Calculated properties

When a neutral Sb-on-Ge antisite in a sheet of GeSb2Se2Te2 (28-atom cell, from the pure elements) is calculated with rVV10, the defect formation energy is 0.1 eV.

When a neutral Ti-on-Si antisite (site 1 of 2) in orthorhombic tantalum titanium silicide (TaTi3Si4) (Pmmm) (32-atom cell, from the pure elements) is calculated with PBEsol, the defect formation energy is 0.6 eV.